Simulation summary

According to a mean-field microkinetic model on rev-vdW-DF2 (worse than guessing on published processes), the Ir(MeCp)(COD)/H₂ process for thermal ALD of Ir on Ir(100) (doses: 10 Pa for 2 s then 100 Pa for 10 s, with 5 s purges, cod: 1,5-cyclooctadiene) (remark: this model missed its lab check; the model has no sink for the precursor's carbon, so any that stays limits growth; no growth of Ir, with solid C favoured; that may be false, as this functional puts deposition too far uphill) has a net growth per cycle (GPC) of Ir at 100 °C of 0.00 atoms/nm² and a net growth per cycle (GPC) of Ir at 200 °C of 0.00 atoms/nm².